(101̄0)-oriented trigonal AlPd₃Sc₂ surface (space group No. 164), 3.9 Å film
functional: PET-OMat-S (machine-learned potential)
γ_surf: 1.34 J m-2

(010)-oriented monoclinic In₂CdCu₂Se₅ surface (space group No. 8), 4.1 Å film
functional: DFT-PBEsol
γ_surf: 0.35 J m-2

(100)-oriented tetragonal Al₂BP₂As surface (space group No. 119), 7.3 Å film
functional: PET-MAD-S 1.6+D3(BJ) (machine-learned potential)
γ_surf: 1.03 J m-2

(100)-oriented tetragonal GaCuSrN surface (space group No. 129), 7.5 Å film
functional: DFT-PBEsol
γ_surf: 1.01 J m-2

(112̄0)-oriented rhombohedral Zn₂HgCd₂Se₅ surface (space group No. 160), 8.3 Å film
functional: DFT (LDA)
remark: doubtful: it includes the strain energy of another functional's geometry
γ_surf: 0.37 J m-2

(001)-oriented tetragonal InNa₄Br₅ surface (space group No. 87), 12.2 Å film
functional: DFT-PBEsol
γ_surf: 0.10 J m-2

ScBi3S6 (space group P21/m), (001) surface, 11.0 Å film
functional: BLYP
remark: doubtful: it includes the strain energy of another functional's geometry
γ_surf: 0.12 J m-2

BaPbCl4 (space group P4/mmm), (101) surface, 16.3 Å film
functional: DFT-r2SCAN
γ_surf: 0.19 J m-2

(101̄0)-oriented rhombohedral InPt₄Sc₃ surface (space group No. 166), 4.0 Å film
functional: HSE12s
remark: doubtful: it includes the strain energy of another functional's geometry
γ_surf: 1.48 J m-2

(001)-oriented orthorhombic SnInZr surface (space group No. 63), 8.3 Å film
functional: HSEsol
remark: doubtful: it includes the strain energy of another functional's geometry
γ_surf: 1.37 J m-2

InGa4Bi (space group P6/mmm), (11-20) surface, 9.5 Å film
functional: PBEsol+D3
remark: doubtful: it includes the strain energy of another functional's geometry
γ_surf: 0.66 J m-2

(100)-oriented tetragonal Hg₃BeS₄ surface (space group No. 121), 14.0 Å film
functional: DFT-PBEsol
γ_surf: 0.57 J m-2

(101̄1)-oriented rhombohedral Ag₆Pd₇ surface (space group No. 166), 8.8 Å film
functional: DFT-r2SCAN
γ_surf: 1.20 J m-2

(100)-oriented tetragonal CoTiGe₂ surface (space group No. 129), 9.2 Å film
functional: DFT (LDA)
remark: doubtful: it includes the strain energy of another functional's geometry
γ_surf: 2.02 J m-2

(010)-oriented monoclinic La₆PSb₅ surface (space group No. 12), 20.3 Å film
functional: DFT-r2SCAN
γ_surf: 0.98 J m-2

BaAg2HfSe4 (space group I222), (100) surface, 10.0 Å film
functional: DFT-PBEsol
γ_surf: 0.37 J m-2

(101)-oriented tetragonal CoMo₂Ti₃ surface (space group No. 123), 11.6 Å film
functional: DFT-PBEsol
γ_surf: 2.58 J m-2

(110)-oriented cubic Mg₃Ba surface (space group No. 225), 5.5 Å film
functional: vdW-DF-cx
remark: doubtful: it includes the strain energy of another functional's geometry
γ_surf: 0.74 J m-2

YRhAu2 (space group I-4m2), (100) surface, 12.5 Å film
functional: TM
remark: doubtful: it includes the strain energy of another functional's geometry
γ_surf: 1.69 J m-2

(001)-oriented monoclinic IrFe₂ surface (space group No. 12), 11.7 Å film
functional: r2SCAN+rVV10
γ_surf: 3.01 J m-2

(010)-oriented monoclinic Sn₅In₄ surface (space group No. 12), 4.8 Å film
functional: HSEsol
remark: doubtful: it includes the strain energy of another functional's geometry
γ_surf: 0.46 J m-2

(100)-oriented orthorhombic Li₂RbF₃ surface (space group No. 71), 7.7 Å film
functional: DFT-r2SCAN
γ_surf: 0.48 J m-2

(111)-oriented cubic K₂GeF₆ surface, 14.2 Å film
functional: DFT-PBEsol
γ_surf: 0.10 J m-2

(101̄0)-oriented hexagonal CrNbP surface (space group No. 189), 5.5 Å film
functional: MACE-MPA-0 (machine-learned potential)
γ_surf: 2.16 J m-2